First-principles data

crystal; space group; case; functional; result
triclinic Y3BiO6; P-1; -; DFT-r2SCAN; mean atomic volume 16 A^3/atom
trigonal PbSnI6; P-3m1; H at an interstitial site; the study of a defect (r2SCAN+rVV10, against HSE06's band edges, with one trapped carrier's self-interaction removed); defect formation energy (DFE) with E_F at the center of the band gap, under defect-favoring growth conditions 1.49 eV
triclinic LiMg7AlV6O15; P1; -; r2SCAN+U; magnetic moment per atom 0.0 μB per atom
WNiPt; Imm2; -; DFT-r2SCAN; magnetic moment per atom 0.0 μB per atom
monoclinic TaOI3; C2/m; -; r2SCAN+rVV10; K_0 26 GPa
monoclinic ZnBe2Se3; Cc; -; DD-r2SCANH with spin-orbit coupling; offset of the lowest direct gap above the band gap computed with DD-r²SCANH 0.42 eV
tetragonal Co4Rh5Zn; P4/mmm; -; DFT-r2SCAN; "mass density 10.51 g/cm3; signed distance to the hull of all other phases (positive above) 55 meV atom⁻¹; cohesive energy (E_coh) 4.81 eV atom⁻¹; total density of states (TDOS) at E_F 0.73 per eV per atom"
monoclinic HfZrO2Se2; P2_1; -; DFT-r2SCAN; magnetic moment per atom 0.0 μB per atom
trigonal SrBeBiH; P-3m1; -; DD-r2SCANH with spin-orbit coupling; offset of the lowest direct gap above the band gap computed with DD-r²SCANH 1.05 eV
monoclinic ordered Hf0.5Zr0.5O2; P2_1/c; -; DFT-HSE06; calculated bandgap energy 5.4 eV
KB4CN3; Cmcm; -; DFT-r2SCAN; calculated bandgap energy 2.0 eV
Nb18Sb11Te31; P3m1; -; r2SCAN+rVV10; "shear modulus 70 GPa; Young modulus 172 GPa"